Simulation summary

trigonal Mo2SSe3 [#156], biaxially strained by -1% in the (0001) plane
functional: DFT-LDA
mh* (harmonic average over directions): 1.023 m₀
energy relative to the unstrained structure: 2.939 meV/atom
mean biaxial stress (tension positive): -2.590 GPa

Al2CO [F-43m]
functional: PBE+D3(BJ)
total-energy difference E − E(ordered R3m): 7.749 meV/atom

monoclinic PdSeS [#14]
functional: DFT (PBEsol)
minimum first-shell distance around Pd: 2.335 Å
maximum distance from Pd to its first-shell neighbors: 2.428 Å

ZnTe, -1.5% [110] uniaxial strain
functional: DFT (PBE)
volumetric mass density: 5.471 g/cm³
mean nearest-neighbour distance: 2.665 Å
minimum first-shell distance around Te: 2.665 Å
maximum distance from Te to its first-shell neighbors: 2.674 Å
avg. transverse strain εT: 0.401 %
experiment: unstrained ZnTe (F-43m): density 5.636 g/cm³ (300 K)